Compound	Space group	System	Functional	Remark	Result
fluorite calcium fluoride	-	F-site vacancy adjacent to an O dopant on a F site, charge 0, C2v symmetry, local vibrational mode: the 2nd highest of 3	PBEsol at r2SCAN's lattice	may lie within the host's longitudinal optical band	ν$_{harm}$ 443 cm^-1
ordered Hf$_{0.5}$Zr$_{0.5}$O$_{2}$	Pc, #7	O self-interstitial adjacent to an interstitial H atom, polar orthorhombic phase, Hf and Zr in alternate (001) planes, charge -3, C1 symmetry, local vibrational mode: the 4th highest of 4, mostly of atoms other than the defect's H and O	DFT-r2SCAN	its lab check passed, but had no case like this; may lie within the host's longitudinal optical band	ν$_{harm}$ 799 cm^-1; harmonic vibrational frequency with ¹⁸O substituted for ¹⁶O at the defect O atom 797 cm^-1
α-quartz silica	-	S dopant on an O site adjacent to a B dopant on a Si site, charge 0, C1 symmetry, local vibrational mode: the 4th highest of 4, in a phonon gap	DFT-r2SCAN	its lab check passed, but had no case like this; may lie within the host's longitudinal optical band	ν$_{harm}$ 908 cm^-1; harmonic vibrational frequency with the defect's ¹¹B replaced by ¹⁰B 917 cm^-1
beta-Si3N4	P63/m	Mg on Si's site next to P on Si's site, charge 0, C1 symmetry, local vibrational mode: the only one, mainly a stretch of N-P	PBEsol at r2SCAN's lattice	-	ν$_{harm}$ 1197 cm^-1
OH-terminated amorphous InGaZnO$_{4}$ (6.9 OH nm⁻²)	-	band of the torsion of OH bonded to Ga (mixed with the bend of OH bonded to two Zn; 2 modes per cell), 1.2 nm² cell	DFT-PBEsol	such values missed their lab check in r2SCAN+rVV10; one small patch, and a learned potential made the glass	harmonic vibrational frequency (intensity-weighted average) 550 cm^-1
bare Si(100), with buckled dimers (p(2×2))	-	band of the skeletal bend at N bonded to two C and Si (mixed with the motion of the slab's own bonds; skeletal bend at Si bonded to N and three Si; the lower in wavenumber of 2 such; one mode per cell) at the reacting site after the step Hf(NEtMe)4 → Hf(NEtMe)3* + NEtMe*, 1.2 nm² cell	rev-vdW-DF2	the product may have lower forms; less sure, as it couples to atoms that were held	ν̃_harm 362 cm^-1
gaseous WOS⁻	-	quartet, anion of: oxosulfidotungsten	ωB97X-D3(BJ)	-	harmonic frequency ω_1 (of 3 modes, lowest first) 158 cm^-1; harmonic frequency ω_2 (of 3 modes, lowest first) 485 cm^-1; harmonic frequency ω_3 (of 3 modes, lowest first) 949 cm^-1
clean (0001) face of α-phase Al$_{2}$O$_{3}$	-	band of the torsion of CH3 bonded to Si (2 modes per cell) at the reacting site after the step SiMe3(NMe2) → SiMe3* + NMe2*, 1.4 nm² cell	r2SCAN+rVV10	such values missed their lab check in r2SCAN+rVV10; the product may have lower forms	harmonic vibrational frequency (intensity-weighted average) 316 cm^-1; harmonic wavenumber ν̃ of the deuterated analogue (D instead of H) 250 cm^-1
2H-MoS2	P63/mmc	Nb on Mo's site next to interstitial H, 2H polytype, at the measured lattice, charge 0, Cs symmetry, local vibrational mode: the highest of 3, mainly a stretch of S-H	RPBE	the structure may be metastable in r2SCAN	ν$_{harm}$ 2412 cm^-1
4H-silicon carbide	-	interstitial H atom adjacent to an O dopant on a C site, 4H polytype, charge +1, C1 symmetry, local vibrational mode: the 3rd highest of 4, a bend or wag of H across its bonds to Si and Si	PBEsol at r2SCAN's lattice	the structure may be metastable in r2SCAN; may lie within the host's longitudinal optical band	ν$_{harm}$ 974 cm^-1
wurtzite zinc oxide	P6$_{3}$mc, #186	N dopant on an O site, charge -1, C3v symmetry, local vibrational mode: the 2nd highest of 3, mainly a stretch of Zn-N	PBEsol at r2SCAN's lattice	its lab check passed, but had no case like this	ν$_{harm}$ 609 cm^-1
cassiterite (tin dioxide)	-	interstitial H atom adjacent to a Sn-site vacancy, charge -3, C1 but nearly Cs symmetry, local vibrational mode: the 3rd highest of 3 found about its light atoms, mostly of atoms other than the defect's H, in a phonon gap	PBEsol at r2SCAN's lattice	its lab check passed, but had no case like this; further local modes may be missing	ν$_{harm}$ 408 cm^-1
gaseous ZrOCl2	-	name: dichlorooxozirconium	ωB97X-D3(BJ)	-	harmonic frequency ω_1 (of 6 modes, lowest first) 37 cm^-1; harmonic frequency ω_2 (of 6 modes, lowest first) 101 cm^-1; harmonic frequency ω_3 (of 6 modes, lowest first) 198 cm^-1; harmonic frequency ω_4 (of 6 modes, lowest first) 369 cm^-1; harmonic frequency ω_5 (of 6 modes, lowest first) 433 cm^-1; harmonic frequency ω_6 (of 6 modes, lowest first) 1010 cm^-1
pristine Ru(0001) slab	-	band of the antisymmetric C-H stretch of CH2 bonded to C and S (mixed with the antisymmetric C-H stretch of CH3 bonded to C; one mode per cell) at the reacting site after the step EtSH → SEt* + H* (EtSH dissociates at a bond to H), 1.0 nm² cell	DFT-PBEsol	such values missed their lab check in r2SCAN+rVV10; the product may have lower forms	ν̃_harm 3040 cm^-1
HfO2	Pca21	N on O's site next to interstitial H, charge -2, at a 4-fold site of O, C1 symmetry, local vibrational mode: the 3rd highest of 3	HSE06 at r2SCAN's lattice	-	ν$_{harm}$ 1115 cm^-1
wurtzite gallium nitride	-	interstitial H atom adjacent to a P dopant on a N site, charge -1, Cs symmetry, local vibrational mode: the highest of 3, mainly a stretch of Ga-H	PBEsol at r2SCAN's lattice	-	ν$_{harm}$ 1728 cm^-1
zincblende Si$_{0.5}$Ge$_{0.5}$	-	interstitial H atom adjacent to an interstitial H atom, an ordered alloy, charge 0, C2v symmetry, local vibrational mode: the highest of 4, mainly a stretch of H-H	HSE06 at r2SCAN's lattice	-	ω$_{harm}$ (64-site cell, 1 k-point) 3918 cm^-1
otherwise H-passivated (110) surface of Ge	-	band of the Ge-H stretch of GeH bonded to three Ge (2 modes per cell) at the reacting site after the step PH3(g) → PH2* + H* (at two bonded surface atoms (bare Ge and bare Ge)), 1.4 nm² cell	rev-vdW-DF2	the product may have lower forms	harmonic vibrational frequency (intensity-weighted average) 1955 cm^-1
gaseous SiHF2⁻	-	singlet, anion of: difluorosilyl radical	ωB97X-D3(BJ)	-	harmonic frequency ω_1 (of 6 modes, lowest first) 298 cm^-1; harmonic frequency ω_2 (of 6 modes, lowest first) 682 cm^-1; harmonic frequency ω_3 (of 6 modes, lowest first) 688 cm^-1; harmonic frequency ω_4 (of 6 modes, lowest first) 785 cm^-1; harmonic frequency ω_5 (of 6 modes, lowest first) 853 cm^-1; harmonic frequency ω_6 (of 6 modes, lowest first) 1781 cm^-1
h-BN	P63/mmc	Mg on B's site next to interstitial H, at the measured lattice, charge 0, Cs symmetry, local vibrational mode: the only one, mainly a stretch of N-H	DFT-HSE06	-	ν$_{harm}$ 3399 cm^-1
gaseous P(SH)	-	name: (sulfanyl)phosphorus	ωB97X-D3(BJ)	a ground state's spin is unsure	harmonic frequency ω_1 (of 3 modes, lowest first) 546 cm^-1; harmonic frequency ω_2 (of 3 modes, lowest first) 745 cm^-1; harmonic frequency ω_3 (of 3 modes, lowest first) 2717 cm^-1
sinoite (disilicon dinitride oxide)	-	interstitial H atom, charge +1, C1 symmetry, local vibrational mode: the only one, mainly a stretch of N-H	HSE06 at r2SCAN's lattice	-	ν$_{harm}$ 3313 cm^-1
pristine Co(0001) slab	-	band of the antisymmetric C-H stretch of CH3 bonded to C (2 modes per cell) at the reacting site after the step EtSH → SEt* + H* (EtSH dissociates at a bond to H), 0.8 nm² cell	r2SCAN+rVV10	such values missed their lab check in r2SCAN+rVV10; the product may have lower forms	harmonic vibrational frequency (intensity-weighted average) 3077 cm^-1; ν$_{anh}$ (Morse estimate) 2943 cm^-1; harmonic wavenumber ν̃ of the deuterated analogue (D instead of H) 2279 cm^-1
AlN(10$\bar{1}$0) slab with a single H adsorbed on every top-layer N and a single NH$_{2}$ on every top-layer Al	-	band of the symmetric N-H stretch of weakly hydrogen-bonded NH2 bonded to Al and Hf (one mode per cell) at the reacting site after the step N-H* + Hf(NEtMe)4 → N-Hf(NEtMe)3* + HNEtMe, 0.9 nm² cell	r2SCAN+rVV10	noisy force constants; the product may have lower forms	ν̃_harm 3359 cm^-1; harmonic wavenumber ν̃ of the deuterated analogue (D instead of H) 2429 cm^-1